Calculated properties

We ran DFT-r2SCAN on neutral Ne in an interstitial position (Ne_i) in KTlSe2 (I4/mcm) (cell size N_atoms = 32) and found that its largest shift of a host atom is 0.858 Å.

When Pd substituting for Mo (site 2 of 2) in β-MgMoO4 (C2/m) (1 in 4) is calculated with DFT-HSE06, the lattice constant a is 10.10 Å, the lattice constant b is 9.392 Å, the lattice constant c is 7.001 Å, the mean distance from the doped site to its 4 nearest neighbours is 1.800 Å and the change in volume per atom is -0.772 %.

When Fe substituting for Mn in TaNbMoMn (P4mm) (1 in 8) is calculated with PBEsol+DMFT, the largest lasting moment of a d shell in the paramagnet is 0.448 μB and the largest instantaneous moment of a d shell is 1.924 μB.

We ran DFT-PBEsol on a neutral Al vacancy (site 5 of 5) in Al5As4Sb (Cm) (50-atom cell, from the pure elements) and found that its formation energy is 3.4 eV.

We ran rMS-RPBEl on LaYRu2Si2 (P4mm) and found that its density of states within about 0.4 eV of the Fermi level is 0.628 states/eV per atom.

When a Mn dopant on a Co site (Mn_Co) in Co2Al3 (I4/mmm) (1/10 substitution) is calculated with DFT (LDA) (remark: doubtful: it includes the strain energy of another functional's geometry), the substitution energy is 1.4 eV.

We ran r2SCAN+D3(BJ) on Ag4TeO4S (P213) and found that its formation energy is -0.8 eV per atom.

When a neutral Co-on-Sc antisite defect (Co_Sc) in Sc2Co6B (Fm-3m) (pure-element reservoirs, 36-atom supercell) is calculated with DFT-r2SCAN (remark: doubtful: the cells may be in different spin or electronic states, so their differences needn't come from the stated change), the formation energy is -1.2 eV.

We ran WC on a (100)-oriented Pb2Sn2SeTe3 surface (C2/m) (film 7.3 angstroms in thickness) and found that its calculated band gap is 0.0 eV.

When a nanosheet of GaSF is calculated with HISS, the calculated widest gap near the Fermi level is 5.380 eV and the calculated gap between filled and empty levels is 5.380 eV.

We ran DFT-r2SCAN on RhAu3Cu4 (C2/m) and found that its density of states within about 0.2 eV of the Fermi level is 0.309 states/eV per atom.

We ran DFT-HSE06 on Li3UO4 (I4/mmm) and found that its calculated band gap is 3.4 eV.

When a neutral Al-on-Li antisite in Rb2LiAlH6 (P-3m1) (60-atom cell, from the pure elements) is calculated with DFT-HSE06, the formation energy is 3.2 eV.

When SrPdSb (P-6m2) is calculated with DFT-PBEsol (remark: without LO-TO splitting), the highest zone-center phonon frequency is 197 cm⁻¹.

We ran DFT-PBEsol on hR24-WB3 (R-3m) and found that its bulk modulus is 300 GPa.

When Tb2CoGa8 (P4/mmm) is calculated with DFT-HSE06 (remark: not the ground state), the density of states within about 0.4 eV of the Fermi level is 0.281 states/eV per atom, the spin polarisation near the Fermi level is -1.62 % and the largest spin moment on one atom is 6.079 μB.